DFT results

At the r2SCAN level, a dilute W dopant in Ti3NbN4 (Pm-3m) shows a ΔH_sol(W) of 0.58 eV, a solution enthalpy ΔH_sol of W at the solid solubility limit of 0.58 eV and a ΔV per W atom of -1.7 Å³.

At the r2SCAN level, a dilute W dopant in Ti8N5 (P-4m2) shows a ΔH_sol(W) of 1.39 eV, a solution enthalpy ΔH_sol of W at the solid solubility limit of 1.41 eV and a ΔV per W atom of -0.8 Å³.

At the r2SCAN level, a dilute W dopant in HfTaC2 (R-3m) shows a ΔH_sol(W) of 0.27 eV, a solution enthalpy ΔH_sol of W at the solid solubility limit of 0.62 eV and a ΔV per W atom of -1.9 Å³.

According to r2SCAN, a dilute W solute in Zr8N5 (P-4m2) has a ΔH_sol(W) of 1.73 eV, a solution enthalpy ΔH_sol of W at the solid solubility limit of 1.82 eV and a ΔV per W atom of -6.0 Å³.